Simulation summary

When the C_O–N_O complex in HfZrO₄ (Pc) (polar orthorhombic phase, Hf and Zr in alternate (001) planes, charge -1, on the O site with 2 Hf at 2.12 to 2.24 Å and 2 Zr at 2.15 to 2.26 Å and the O site with 2 Zr at 2.04 to 2.16 Å and 1 Hf at 2.13 Å, atom: Hf with 5 O at 2.03 to 2.36 Å, 1 N at 2.07 Å and 1 C at 2.31 Å, 2.1 Å from the defect) is calculated with PBEsol ΔSCF on r2SCAN geometries (remark: such values missed their lab check, which had only other elements; the frozen core may make Hf's shifts 10 to 20% too large), the Hf 4f BE shift vs. pristine crystal is -1.08 eV. We ran r2SCAN ΔSCF on HSE06 geometries on a Hf atom (bonded to 6 O at 1.98 to 2.22 Å; 2.3 Å from the defect's centre; 3.7 Å into the amorphous HfO2 from the interface) at an O vacancy (charge +2; 4.1 Å into the amorphous HfO2 from the interface) in a stack of amorphous Al₂O₃ with an amorphous HfO₂ overlayer (remark: atoms' shifts narrowly missed their lab check; one small model of the interface; the frozen core made Hf's shifts 21% too large in test molecules) and found that its defect-induced shift in the Hf 4f binding energy of the same atom is 0.56 eV. When the F_O–Fᵢ complex in monoclinic HfO₂ (P2₁/c) (charge 0, on the O site with 3 Hf at 2.04 to 2.14 Å, atom: Hf with 6 O at 2.04 to 2.29 Å and 2 F at 2.27 to 2.47 Å, 2.3 Å from the defect) is calculated with HSE06 ΔSCF on r2SCAN geometries (remark: such values missed their lab check, which had only other elements; the frozen core may make Hf's shifts 10 to 20% too large), the Hf 4f BE shift vs. pristine crystal is 0.61 eV. When Zn_Hf in HfSiO₄ (I4₁/amd) (charge -2, atom: Hf with 8 O at 2.02 to 2.31 Å, 3.5 Å from the defect) is calculated with HSE06 ΔSCF on r2SCAN geometries (remark: such values missed their lab check, which had only other elements; the frozen core may make Hf's shifts 10 to 20% too large), the Hf 4f BE shift vs. pristine crystal is -0.77 eV.